compound  symmetry  case  theory  remark  lowest q = 0 optical phonon frequency ν_opt (minus sign if imaginary) [1/cm]
GaCoNa₂O₄  C2/m, no. 12  +1.6% uniaxial strain along [010]  PET-OMat-S+D3(BJ) (machine-learned potential)  -  178.8
lithium phosphide  P6/mmm, no. 191  -  DFT-PBEsol  doubtful  66.86